Calculated properties

Calculations on Li3Sr3Fe4N6 [P1] with PBE yield a ρ of 4.10 g cm⁻³, an E_hull (compound itself excluded from the hull) of 27 meV/atom, a cohesion energy of 4.32 eV/atom and a total density of states (TDOS) at E_F of 0.22 per eV per atom.

Calculations on barium nickel fluoride [Cmc21, no. 36] with r²SCAN+U yield a ρ of 5.18 g cm⁻³.

Calculations on Mn7B8 [Cm] with PBE yield a ρ of 6.15 g cm⁻³, an E_hull (compound itself excluded from the hull) of 106 meV/atom, a cohesion energy of 5.51 eV/atom and a total density of states (TDOS) at E_F of 0.60 per eV per atom.

With r2SCAN, we obtain for BaFeAs2 [P21/m, no. 11] a ρ of 5.79 g cm⁻³, an E_hull (compound itself excluded from the hull) of 33 meV/atom, a cohesion energy of 3.87 eV/atom and a total density of states (TDOS) at E_F of 0.01 per eV per atom.

With r2SCAN, we obtain for potassium pyrocarbonate [C2, no. 5] a ρ of 2.35 g cm⁻³ and a cohesion energy of 5.20 eV/atom.

Calculations on MoAlB MAB phase with r2SCAN yield a ρ of 6.41 g cm⁻³, an E_hull (compound itself excluded from the hull) of -52 meV/atom, a cohesion energy of 5.62 eV/atom and a total density of states (TDOS) at E_F of 0.22 per eV per atom. When MoAlB (Cmcm) is measured, the density is 6.373 g/cm³.

With PBE, we obtain for scheelite-type terbium arsenate a ρ of 6.80 g cm⁻³ and an E_hull (compound itself excluded from the hull) of 26 meV/atom.

Calculations on Ni(OH)3·H2O [C2, no. 5] with r²SCAN+U+rVV10 yield a ρ of 3.11 g cm⁻³ and an E_hull (compound itself excluded from the hull) of 60 meV/atom.

With r²SCAN+rVV10, we obtain for aluminum metaborate [P-1, no. 2] a ρ of 2.82 g cm⁻³, an E_hull (compound itself excluded from the hull) of 56 meV/atom and a cohesion energy of 6.72 eV/atom.

With r2SCAN, we obtain for Mg2ScAlTe5 [P3m1, no. 156] a ρ of 4.81 g cm⁻³, an E_hull (compound itself excluded from the hull) of 69 meV/atom and a cohesion energy of 3.45 eV/atom.

Calculations on Sc2PtC [P63/mmc, no. 194] with r2SCAN yield a ρ of 7.76 g cm⁻³, an E_hull (compound itself excluded from the hull) of 127 meV/atom and a cohesion energy of 6.16 eV/atom.

Calculations on Gd4CN2Se [R-3m, no. 166] with r2SCAN yield a ρ of 8.57 g cm⁻³, a cohesion energy of 5.95 eV/atom and a total density of states (TDOS) at E_F of 0.089 per eV per atom.